Simulation summary

r2SCAN gives La<sub>3</sub>BO<sub>3</sub>N<sub>2</sub> (Pnma, orthorhombic) a density of 6.43 g/cm³, an energy above competing phases of 7 meV/atom and a cohesive energy of 6.74 eV/atom.
r2SCAN predicts that Cd2Ti3O8 (C2/m) has a density of 5.27 g/cm³, an energy above competing phases of 12 meV/atom and a cohesive energy of 5.71 eV/atom.
r2SCAN predicts that Cu<sub>2</sub>AgPSe<sub>4</sub> (I-42m, tetragonal) has a density of 5.55 g/cm³, an energy above competing phases of 0 meV/atom and a cohesive energy of 3.21 eV/atom.
r2SCAN predicts that BaZnS2 (Pnma) has a density of 4.45 g/cm³, an energy above competing phases of 31 meV/atom and a cohesive energy of 4.03 eV/atom.
r2SCAN gives BaCa(O2)2 (P-1) a density of 4.43 g/cm³, an energy above competing phases of 72 meV/atom and a cohesive energy of 4.63 eV/atom.
r2SCAN gives Ce3Rh7Sb4 (C2/m) a density of 9.83 g/cm³, an energy above competing phases of 19 meV/atom, a cohesive energy of 5.13 eV/atom and a states at Fermi level of 0.80 per eV per atom.
PBEsol predicts that Ti<sub>8</sub>C<sub>5</sub> (R-3m, rhombohedral) has a density of 4.69 g/cm³, an energy above competing phases of 19 meV/atom and a states at Fermi level of 0.32 per eV per atom.
vdW-DF-cx predicts that Sn5Te4Se (R-3m) has a density of 6.45 g/cm³, an energy above competing phases of 4 meV/atom and a states at Fermi level of 0.01 per eV per atom.